According to r²SCAN+rVV10, a freestanding ZrO₂ membrane with (001) faces and 6 cation layers, derived from the monoclinic P21/c polymorph (2×1 lateral cell (54 Å²), no adsorbates, 2 substitutional Nd at Zr sites and 1 V_O, dopants in the subsurface cation layer) (remark: not checked against measurements; includes a lasting rearrangement of the host) has a Nd dopant solution energy vs. hexagonal Nd₂O₃ taken in and monoclinic ZrO₂ expelled of -0.227 eV per Nd and a change in E_vac(dopant side) − E_vac(far side) due to doping of -0.51 eV.
At the r²SCAN on r²SCAN+rVV10 geometries level, a free-standing (101) film of 6 cation layers cut from anatase (I41/amd) TiO2 (2×1 cell, bare, doped with 2 Nd for Ti and 1 O vacancy per 39 Å² cell, dopants in the middle layers) (remark: not checked against measurements) shows a solution energy (taking up hexagonal Nd2O3 and giving off rutile TiO2) of 0.657 eV per Nd and an absolute difference in vacuum-level step between the doped and undoped films of 0.47 eV.